DFT results

formula & symmetry & system & functional & remark & result \\
\hline
CdCN$_2$ & R$\bar{3}$m & interstitial Cd (Cd$_{i}$), in equilibrium with the phases into which the crystal would decompose & r²SCAN with HSE06 band edges & further charges may be stable & defect formation energy at mid-gap 3.12 eV \\
CaSnF$_6$ (calcium tin fluoride) & Fm$\bar{3}$m & (100) surface plane, top layer F, then CaSnF$_4$, from the bulk band edges & r²SCAN & - & E$_{vac}$ − E$_{VBM}$ 10.50 eV \\
hexagonal GeO$_2$ & - & H at an interstitial site (H$_{i}$) & r²SCAN with HSE06 band edges & - & unpaired-spin count for q = +1 0.00; unpaired-spin count for q = 0 1; unpaired-spin count for q = -1 0.00 \\
Ag$_2$In$_2$Se$_3$S & C2 & (110) surface plane, top layer Ag, then Se, Ag and Se, from the bulk band edges & r²SCAN+rVV10 & - & electron affinity 5.05 eV \\